Computed values

With DFT-PBEsol, we obtain for Sc3Y2Al2N7 in R-3m (remark: without LO-TO splitting) a highest phonon wavenumber at q = 0 (without LO–TO splitting) of 674 cm^-1.